Simulation summary

With LDA, we obtain for Ba2ScMoO6 (C2/m) (on the lattice of Ca2ScMoO6) a density of states within about 0.2 eV of the Fermi level of 0.240 states/eV per atom.
Calculations on Mn2MoNiO6 (R3) (at a pressure of 4 GPa) with SevenNet-l3i5 (machine-learned potential) yield a volume of 11.1 Å³ per atom.
With PBEsol, we obtain for Pd4Ag5 (Immm) (-3% biaxial strain in the (100) plane) a density of states within about 0.2 eV of the Fermi level of 0.425 states/eV per atom, an energy relative to the unstrained cell of 21.64 meV/atom and a mean in-plane stress, positive in tension of -7.514 GPa.
Calculations on As5SY6 (C2/m) (+1% equibiaxial strain in (001)) with SCAN+rVV10 yield a density of states within about 0.4 eV of the Fermi level of 0.164 states/eV per atom.